Calculated properties

formula  space group  system  method  remark  result
OH-terminated α-cristobalite SiO₂(101) bearing 4.9 single Si–OH groups per square nanometer  -  surface O atom (bonded to Si, and to Si of the adsorbate; 0.1 Å above the adsorbate-free surface's top heavy atom) beside the adsorbed product of the step O-H* + SiMe3(OEt) → O-SiMe2(OEt)* + CH4, adsorption density 0.61 nm⁻²  HSE06 ΔSCF on r2SCAN+rVV10 geometries  its lab check passed, but had no case like this; the product may have lower forms  core-level O 1s binding energy (from the vacuum level of the adsorbate-free surface, calibrated to one measured line) 537.90 eV; core-level O 1s binding-energy shift (relative to the substrate's own line) -0.05 eV
single Ca atom on freestanding 1H-WS₂ monolayer with two adjacent S column vacancies (four S atoms missing)  -  -  r2SCAN+rVV10  not checked against measurements; assumes that the spin changes freely  barrier to pass through the sheet from where it lands 4.20 eV
amorphous mixed oxide of indium, gallium and zinc in the atomic proportions 3:1:1  -  In atom (bonded to 6 O; 3.12 Å from the defect) at interstitial H (charge +1; as a hydroxyl; nearest metals In at 2.5 Å, Zn at 2.6 Å, In at 2.8 Å, In at 2.8 Å and Zn at 2.8 Å)  r²SCAN  not checked against measurements; a learned potential made the glass; includes a lasting rearrangement of the glass; without the cell's charged background, about 0.2 eV higher per unit of positive charge; with the core hole its sign may differ  initial-state In 1s binding-energy shift (relative to its element's mean in the defect-free film) -0.11 eV; initial-state In 1s binding-energy shift (relative to the same atom without the defect) -0.09 eV
amorphous In-Ga-Zn oxide (In:Ga:Zn = 2:1:1)  -  O atom (bonded to 1 In and 2 Ga; 3.17 Å from the defect) at an O vacancy holding two H (charge 0; as two H on metals; the missing O was bonded to 4 In; nearest metals In at 1.9 Å, In at 2.4 Å, In at 2.6 Å, In at 3.5 Å and In at 3.6 Å)  LAK on r2SCAN geometries  such values missed their lab check; a learned potential made the glass; includes a lasting rearrangement of the glass  quadrupole coupling C_Q of ¹⁷O 4.87 MHz
amorphous mixed oxide of indium, gallium and zinc in the atomic proportions 1:1:2  -  O atom (bonded to 2 In and 2 Zn; 3.77 Å from the defect) at interstitial H (charge -1; as a hydroxyl; nearest metals Zn at 2.3 Å, Zn at 2.4 Å, In at 2.5 Å, Zn at 2.8 Å and Zn at 3.1 Å)  HSE06 on r2SCAN geometries  such values missed their lab check; a learned potential made the glass; metals trap two of the electrons, and in HSE06 such forms are almost never as stable as charge +1  quadrupole coupling C_Q of ¹⁷O -1.88 MHz
bare W(110)  -  O atom (in C8H8O2Ru; bonded to C, and to W of the surface; one of 2 alike) of reacted tricarbonyl(1,3-cyclohexadiene)ruthenium (split into C8H8O2Ru (on W) and CO (on W)), coverage 0.88 per nm²  r2SCAN ΔSCF on r2SCAN+rVV10 geometries  its lab check passed, but had no case like this; other products may be lower  core-level O 1s binding energy (from the Fermi level, calibrated to one measured line) 530.69 eV
cubic diamond (C)  -  gold interstitial, at the energy minimum of the migration path  GGA-PBEsol  the same calculation in r2SCAN missed its lab check  lowest principal value of the elastic dipole (positive if it expands the crystal) (charge +1, Fermi level at the valence band top) 50.4 eV; middle principal value of the elastic dipole (positive if it expands the crystal) (charge +1, Fermi level at the valence band top) 60.3 eV; highest principal value of the elastic dipole (positive if it expands the crystal) (charge +1, Fermi level at the valence band top) 100.2 eV
Ta₂C (tantalum carbide)  P3̄m1  substitutional silicon on the tantalum site, chemical-potential range limited by precipitation of the pure elements or by vacancies forming spontaneously, without other compounds as competing phases  RPBE on r2SCAN geometries  not checked against measurements  solution energy (Ta-rich, Si from bulk Si) 2.94 eV; solution energy (C-rich, Si from bulk Si) 1.95 eV
splitting of Ti(NH₃)I* into TiI* + NH₃* on the mixed nitrogen/titanium-terminated TiN(100) surface  -  -  optB88-vdW//rev-vdW-DF2  this method puts whole depositions too far uphill  reaction energy (each species adsorbed separately) 0.35 eV
LuPt₂Si₂ (lutetium platinum silicide)  I4/mmm  -  LAK  not checked against measurements; the lattice has imaginary phonons at 295 K in one or more functionals  ballistic conductance per area (across the (001) plane) 0.715 ×10¹⁵ S/m²; ballistic conductance per area (across the (100) plane) 0.617 ×10¹⁵ S/m²; ballistic conductance per area (across the (110) plane) 0.603 ×10¹⁵ S/m²; ballistic conductance per area (across the (101) plane) 0.647 ×10¹⁵ S/m²; ballistic conductance per area (across the (111) plane) 0.622 ×10¹⁵ S/m²; ballistic conductance per area (mean over all planes) 0.663 ×10¹⁵ S/m²
NH₂ adsorbed on O-precovered Ir(111) with 7.8 O atoms per nm²  -  simulation cell of 1.03 nm² in the surface plane  optB88-vdW//rev-vdW-DF2  the same calculation in rev-vdW-DF2 missed its lab check on clean surfaces  formation energy (against NH3(g) and H2(g)) 0.42 eV; change in adsorption energy from the clean surface (positive if weaker) 0.89 eV
ferroelectric LiNbO3  R3c  Mg on Nb's site  HSE  the host's gap is unsure  transition level above valence band (+2/+1) 1.18 eV; transition level below conduction band (+2/+1) 4.05 eV; transition level above valence band (+1/-3) 1.88 eV; transition level below conduction band (+1/-3) 3.35 eV